1. amorphous TaTiBiOx (Ta:Ti:Bi = 50:32:18): r2SCAN+rVV10 (remark: a learned potential made the glass) dens. 7.01 g/cm3
2. amorphous HfYZrScOx (Hf:Y:Zr:Sc = 42:26:19:13): r2SCAN+rVV10 (remark: a learned potential made the glass) mass density ρm 7.087 g/cm3, modulus of elasticity 147.205 GPa, average cation coordination number 6.484, mean bond length ⟨d⟩ 2.170 Å, per-atom formation energy -3.774 eV per atom
3. amorphous In-Sn-O (cation ratio In:Sn = 62:38): r2SCAN+rVV10 (remark: a learned potential made the glass) dens. 6.80 g/cm3
4. amorphous GaZnOx (Ga:Zn = 63:37): r2SCAN+rVV10 (remark: a learned potential made the glass) dens. 5.27 g/cm3
5. amorphous W–Co–Mo (78 at.% W, 13 at.% Co and 9 at.% Mo): r²SCAN (remark: a learned potential made the glass) mass density ρm 16.962 g/cm3, mean number of nearest neighbours 12.733, mean bond length ⟨d⟩ 2.837 Å, per-atom formation energy 0.392 eV per atom
6. amorphous Si-Sc-Ta-Al-O-N (cation ratio Si:Sc:Ta:Al = 38:27:27:8, N/(N+O) = 0.23): a learned potential ρ_mass 4.602 g/cm3, number density 75.546 atoms/nm³, average cation coordination number 4.895
7. amorphous LaHfTiOx (La:Hf:Ti = 66:22:12): r2SCAN+rVV10 (remark: a learned potential made the glass) mass density ρm 6.664 g/cm3, modulus of elasticity 92.129 GPa, average cation coordination number 6.505, mean bond length ⟨d⟩ 2.349 Å, per-atom formation energy -3.708 eV per atom
8. amorphous Ge14Se86: r2SCAN+rVV10 (remark: a learned potential made the glass) mass density ρm 4.182 g/cm3, modulus of elasticity 12.501 GPa, mean number of nearest neighbours 2.277, mean bond length ⟨d⟩ 2.370 Å, per-atom formation energy -0.036 eV per atom
9. amorphous Ge–Sb–Se (7 at.% Ge, 24 at.% Sb and 69 at.% Se): r2SCAN+rVV10 (remark: a learned potential made the glass) mass density ρm 4.932 g/cm3, modulus of elasticity 19.515 GPa, mean number of nearest neighbours 2.450, mean bond length ⟨d⟩ 2.548 Å, per-atom formation energy -0.137 eV per atom
10. amorphous Ge–Si–Te–Se (21 at.% Ge, 9 at.% Si, 24.5 at.% Te and 45.5 at.% Se): a learned potential ρ_mass 4.254 g/cm3, number density 30.148 atoms/nm³, mean number of nearest neighbours per atom 2.621
11. amorphous Sb–Te (35 at.% Sb and 65 at.% Te): r2SCAN+rVV10 (remark: a learned potential made the glass) mass density ρm 5.898 g/cm3, modulus of elasticity 20.973 GPa, mean number of nearest neighbours 2.672, per-atom formation energy 0.011 eV per atom
12. amorphous Si-Ta-Ti-O-N (cation ratio Si:Ta:Ti = 53:41:6, N/(N+O) = 0.09): a learned potential ρ_mass 4.310 g/cm3, number density 64.422 atoms/nm³, average cation coordination number 4.511
13. amorphous Si63Y24La13 oxynitride with 38% N: a learned potential ρ_mass 3.976 g/cm3, number density 75.270 atoms/nm³, average cation coordination number 5.024
14. amorphous Si-Zr-O-N (cation ratio Si:Zr = 95:5, N/(N+O) = 0.59): r2SCAN+rVV10 (remark: a learned potential made the glass) dens. 2.93 g/cm3
15. amorphous Ge–Te–Se (43 at.% Ge, 33 at.% Te and 24 at.% Se): r2SCAN+rVV10 (remark: a learned potential made the glass) dens. 5.11 g/cm3
16. amorphous HfScSiAlOx (Hf:Sc:Si:Al = 56:25:11:8): r2SCAN+rVV10 (remark: a learned potential made the glass) mass density ρm 7.000 g/cm3, modulus of elasticity 126.389 GPa, average cation coordination number 5.838, mean bond length ⟨d⟩ 2.050 Å, per-atom formation energy -3.604 eV per atom
17. amorphous Hf-Zr-O-N (cation ratio Hf:Zr = 54:46, N/(N+O) = 0.33): r2SCAN+rVV10 (remark: a learned potential made the glass) dens. 7.81 g/cm3
18. amorphous AlSiTaOx (Al:Si:Ta = 65:30:5): a learned potential ρ_mass 3.001 g/cm3, number density 78.426 atoms/nm³, average cation coordination number 4.331
19. amorphous Al50Si25Y25 oxide: a learned potential ρ_mass 3.389 g/cm3, number density 77.948 atoms/nm³, average cation coordination number 4.820
20. amorphous TaZrOx (Ta:Zr = 54:46): r2SCAN+rVV10 (remark: a learned potential made the glass) mass density ρm 6.992 g/cm3, modulus of elasticity 116.791 GPa, average cation coordination number 6.166, mean bond length ⟨d⟩ 2.052 Å, per-atom formation energy -3.300 eV per atom
21. amorphous Fe79B15C6: r²SCAN (remark: a learned potential made the glass) dens. 7.36 g/cm3
22. amorphous AlZrHfTeOx (Al:Zr:Hf:Te = 40:27:22:11): r2SCAN+rVV10 (remark: a learned potential made the glass) mass density ρm 5.729 g/cm3, modulus of elasticity 129.770 GPa, average cation coordination number 5.561, mean bond length ⟨d⟩ 2.013 Å, per-atom formation energy -3.197 eV per atom
23. amorphous ZrTiHfYOx (Zr:Ti:Hf:Y = 47:31:11:11): r2SCAN+rVV10 (remark: a learned potential made the glass) dens. 5.41 g/cm3
24. amorphous InSiSnMgOx (In:Si:Sn:Mg = 41:24:23:12): r2SCAN+rVV10 (remark: a learned potential made the glass) dens. 5.36 g/cm3